| Crystal | Space group | System | Functional | Formation energy [eV] |
|---|---|---|---|---|
| YbIr2 | Fd-3m | neutral Ir on the Yb site, 24-site supercell, μ_Ir at the Ir-rich limit | MACE-MPA-0 (machine-learned potential) | 2.04 |